formula	system	theory	remark	result
a-InGaZnO4 cooled at a rate of 3 × 10¹² K/s	O atom (bonded to 1 In, 2 Ga and 1 Zn; 2.84 Å from the defect) at an O vacancy holding one H (charge -1; as H on metal; the missing O was bonded to 2 In, 1 Ga and 1 Zn; nearest metals Zn at 1.7 Å, Ga at 1.7 Å, In at 2.0 Å, In at 2.3 Å and Zn at 3.2 Å)	r²SCAN	such values missed their lab check; a learned potential made the glass; it may ionize in a larger cell; metals trap two of the electrons, and in HSE06 such forms are almost never as stable as charge +1; the sign means little, as η is near 1	quadrupole coupling C_Q of ¹⁷O 1.98 MHz; field-gradient asymmetry η 0.93
amorphous SiO2 with 4.1 OH per nm²	SiCl4 adsorbed, 1.45 nm² cell	r2SCAN+rVV10	one patch of a glass that a learned potential made; the reference surface relaxed to a lower form; the slab has a lower form	shortest distance from the molecule's Cl to the surface's H 2.30 Å; net Bader charge of the adsorbed molecule 0.03 e
aqueous cleavage of the Si-O bond of SiF2-O in the ring SiF2O(SiH2O)4 (a cluster model of SiO2) by acid hydrolysis with H3O⁺	3 further explicit waters, etchant at 1 mol/L, an alternative to the lowest path found, associative path	PBE0-D3(BJ)/SMD//B3LYP-D4	this method missed its lab check; probably too high, as the hydronium must stay beside the bond	Gibbs energy barrier at 25 °C (largest rise from the reactants or any minimum reached first) 76.6 kJ/mol
bare (0001)-oriented ruthenium surface	F atom (bonded to 3 Ru of the surface) of reacted SF4 (split into F3S (on Ru) and F (on Ru)), coverage 0.99 per nm²	r2SCAN on r2SCAN+rVV10 geometries	other products may be lower	Bader charge of F (ground state) -0.65 e; Bader charge of F (with the core hole, counting its charge) -0.05 e; adsorbate's gain of Bader electrons with the core hole (which overstates the charge transfer) 0.46
bare monoclinic HfO2(-111)	ordered monolayer of the amine C4H11N (R-NH2 → RNH2*, R = butyl)	rev-vdW-DF2	this kind of calculation missed its lab check	packing density with the lowest energy per molecule (out of 2.29 and 4.58) 2.29 molecules/nm²